Computed values

Compound & Symmetry & Case & lab value & Theory & Remark & Result \\
\hline
vacancy-ordered double perovskite Cs2PtI6 & - & - & - & r²SCAN & doubtful & εs 7.2 \\
Li4ZrTiSi2O10 & P4mm, no. 99 & (001) biaxial strain, ε = -2.4% & - & PBEsol & - & electron effective mass m* 1.77 m_e \\
La2YScO6 & Amm2 & - & - & revPBE & - & enthalpy of formation -3.40 eV atom⁻¹ \\
wurtzite GaN & - & under an applied pressure of 12 GPa & GaN (wurtzite, P63mc) at ambient pressure: static permittivity 9 & PBEsol & - & εs 9.6 \\
SiSn & P3m1, no. 156 & - & - & BLYP & - & Fermi-level density of states 0.157 states/eV per atom \\
Sr3CoRhO6 & C2/c, no. 15 & - & - & PBE+U & - & cell volume per atom 13.8 Å^3/atom \\
CaF2-type CoSi2 & - & (001) biaxial strain, ε = +1% & - & LDA & - & softest optical mode frequency at q = 0 (negative if unstable) 331.9 cm⁻¹ \\
SiGe & R3m, no. 160 & (0001) biaxial strain, ε = +1% & - & LDA & - & computed minimum direct band gap 0.366 eV \\
Al2O3 & Ia-3, no. 206 & keeping the Mn2O3 lattice & - & PBEsol & - & orientationally averaged effective hole mass (harmonic average) 2.865 m_e \\
Mg2PBr & R3m, no. 160 & - & - & PET-OMat-S+D3(BJ) (machine-learned potential) & without LO-TO splitting & top zone-centre optical mode 414 cm⁻¹ \\
Na5NiO4 & Pmn2_1, no. 31 & - & - & r²SCAN & - & net spin moment 0.00 Bohr magnetons per atom \\
TaNbSe8 & P422, no. 89 & - & - & PBE & - & cell volume per atom 23.2 Å^3/atom \\